DFT results

With r2SCAN meta-GGA, we obtain for trigonal Ac$_2$O$_2$CN$_2$ in P$\bar{3}$m1 a mean Bader basin volume (Ac) of 23.2 Å³, a mean Bader basin volume (C) of 8.6 Å³, a mean Bader basin volume (O) of 16.1 Å³ and a mean Bader basin volume (N) of 20.1 Å³.
Calculations on trigonal Fe$_2$CuKCl$_8$ in P$\bar{3}$ with HSE06 hybrid DFT yield a sizes of the largest moments within atomic spheres (Fe) of 3.90 μB and a sizes of the largest moments within atomic spheres (Cl) of 0.15 μB.
With r2SCAN meta-GGA, we obtain for Sr2PtAl3 in P63/mmc an interband ε2 (3 eV) of 15 and an interband ε2 (5 eV) of 5.7.
Calculations on triclinic Ti$_2$VO$_7$P in P1 with r2SCAN+U yield a bulk over shear modulus of 2.49, a longitudinal sound speed of 7.51 km/s, a transverse sound speed of 3.84 km/s, a mean sound speed of 4.30 km/s, a Debye temperature of 561 K and a minimum lattice thermal conductivity of 1.6 W/(m K).